Compound, Space group, Case, Functional, Remark, Total spin moment ms of the cell [μB], Maximum local spin moment [μB]
tetragonal Rb3NbO8, I-42m, "neutral vacant Rb site (Vac_Rb) (8-fold site), 24-atom supercell", revTPSS, -, 1.001, 0.099
orthorhombic ordered Sn0.75Ge0.25O2, Immm, "As dopant on an O site (As_O) (site 3 of 3), 1 out of 16", PBEsol, doubtful, 0.407, 0.044
hexagonal WSTe, P-6m2, "I dopant on a Te site (I_Te), 1 out of 8", PBE+D3(BJ), doubtful, 0.255, 0.056
trigonal Ga5AlP6, P3m1, "neutral Ga-on-P antisite defect (Ga_P) (site 2 of 6), 36-atom supercell", PBE+D3(BJ), doubtful, 0.115, 0.025
3C-SiC, F-43m, "B substituting for C, 1 in 27", mBJ, -, 1, 0.211
monoclinic ordered Ge1.5Si1.5N4, Pm, "neutral vacant Ge site (Vac_Ge) (site 2 of 3), 28-atom supercell", RPBE+D3, -, 4.001, 0.680
In2SeS, P63mc, "N substituting for S, 1 in 8", rVV10, -, 1, 0.360
trigonal Pb3BrI5, P3m1, "Se dopant on an I site (Se_I) (site 1 of 5), 1 out of 20", rVV10, -, 1, 0.296
orthorhombic K2AgAs, Cmcm, "Sn dopant on an As site (Sn_As), x_Sn = 12.5%", PBEsol, -, 1, 0.226
rhombohedral ordered Ga0.5Al0.5As0.5Sb0.5, R3m, "neutral vacant Al site (Vac_Al), 28-atom supercell", PBE, doubtful, 0.319, 0.045
hexagonal BN (boron nitride), P-6m2, "S dopant on a N site (S_N) (site 2 of 2), 1 out of 18", r2SCAN+rVV10, -, 1, 0.099
tetragonal ordered Mg0.5Zn0.5Te, P-4m2, "Sb dopant on a Te site (Sb_Te), x_Sb = 6.25%", PBEsol, "doubtful: the moment doesn't fit the electron count, so bands are partly filled on this k-mesh", 0.777, 0.171